YRh2Si2 (space group I4/mmm), (100) surface, 4.0 Å film by DFT (r2SCAN) (remark: doubtful) -> N(E) within ~0.2 eV of EF 0.677 states/eV per atom
CoCuAl2 (space group P4/mmm), (110) surface, 8.0 Å film by DFT-PBEsol -> N(E) within ~0.2 eV of EF 0.537 states/eV per atom, electron spin polarization in an energy window around EF -4.51 %, largest single-site spin moment (m_max) 0.215 μ_B
iron monoboride, thin (001)-oriented layer, approximately 7 Å thick, with Al on the outermost B sites by RPBE -> N(E) within ~0.2 eV of EF 0.629 states/eV per atom, electron spin polarization in an energy window around EF -35.32 %, largest single-site spin moment (m_max) 1.756 μ_B
breithauptite (nickel antimonide) by DFT (r2SCAN) -> N(E) within ~0.2 eV of EF 0.486 states/eV per atom, Fermi velocity averaged over the Fermi surface 6.379 10⁵ m/s
body-centered cubic vanadium, (1 1 0) surface plane, 12.6 Å thick film by DFT-PBE -> N(E) within ~0.2 eV of EF 1.631 states/eV per atom
TaNbN2 (space group P-6m2) by vdW-DF-cx -> N(E) within ~0.2 eV of EF 0.075 states/eV per atom
PtPdSi (space group C2/m) by DFT-PBE -> N(E) within ~0.2 eV of EF 0.311 states/eV per atom
fcc copper, (1 1 0) surface plane, 6.3 Å thick film by DFT-PBEsol (remark: doubtful) -> N(E) within ~0.2 eV of EF 0.283 states/eV per atom
NbW (space group Cmmm), (1 0 0) surface plane, 6.4 Å thick film by DFT-PBEsol -> N(E) within ~0.2 eV of EF 1.817 states/eV per atom
GaAl2 (space group I4/mmm), (0 0 1) surface plane, 11.7 Å thick film by DFT (LDA) (remark: doubtful) -> N(E) within ~0.2 eV of EF 0.387 states/eV per atom
nickel(II) telluride (space group R-3m), atomically thin sheet, number of layers: 1 by DFT (r2SCAN) -> N(E) within ~0.2 eV of EF 0.765 states/eV per atom
MoAlB MAB phase, (0 0 1) surface plane, 9.3 Å thick film by DFT-PBE -> N(E) within ~0.2 eV of EF 0.437 states/eV per atom
orthorhombic TiNiSi, (0 0 1) surface plane, 7.0 Å thick film by DFT (LDA) -> N(E) within ~0.2 eV of EF 1.030 states/eV per atom
MnFeNi2 (space group I-4m2), (1 0 0) surface plane, 3.6 Å thick film by DFT-PBEsol -> N(E) within ~0.2 eV of EF 1.056 states/eV per atom, electron spin polarization in an energy window around EF -61.77 %, largest single-site spin moment (m_max) 4.073 μ_B
NbSe2 (space group P63/mmc), sheet, 3 layers by PBE+D3(BJ) -> N(E) within ~0.2 eV of EF 0.862 states/eV per atom
Ti3NbCN3 (space group R3m), (11-20) surface plane, 4.5 Å thick film by DFT-PBEsol -> N(E) within ~0.2 eV of EF 0.501 states/eV per atom